Computed values

Compound & Case & Method & Remark & Result \\
\hline
gas-phase dissociative ionization e⁻ + GaCl2(OMe) → GaCl2 + OCH3⁺ (rearranged) + 2 e⁻ & - & B2GP-PLYP-D3(BJ)//ωB97X-D3(BJ) & not checked against measurements & thermochemical threshold energy at 0 K 10.88 eV \\
gas-phase reaction HfCp2Cl2 + Si(NH2)3 → HfCp2Cl + SiCl(NH2)3 & second reactant: a molecular model of a K centre, which is a threefold Si with an unpaired electron; surface modeled: silicon nitride & ωB97M-V//ωB97X-D3(BJ) & not checked against measurements; a far lower saddle may exist; strong spin-orbit coupling is left out & activation enthalpy at 298 K (from separated reactants, doublet path) 14.9 kJ/mol \\
gas-phase dissociative electron attachment e⁻ + GeCl4(NMe3) → GeCl3(NMe3) + Cl⁻ & - & PBE0-D3(BJ)//ωB97X-D3(BJ) & not checked against measurements & thermochemical threshold energy at 0 K -0.36 eV \\
a-InGaZnO (In:Ga:Zn = 2:2:1) & O atom (of a hydroxyl; neighbours Ga at 1.91 Å (which has 5 O), Zn at 2.08 Å (5 O); H at 0.971 Å; 0.97 Å from the defect) at interstitial H (charge +1; as a hydroxyl; nearest metals Ga at 2.4 Å, Zn at 2.5 Å, Ga at 2.5 Å, Ga at 2.8 Å and In at 2.9 Å) & r²SCAN with a full core hole & such values missed their lab check; a learned potential made the glass; includes a lasting rearrangement of the glass & shift of the onset of the O K-edge absorption (relative to the same atom without the defect) 2.59 eV; shift of the centroid of the O K-edge absorption (relative to the same atom without the defect) 0.75 eV \\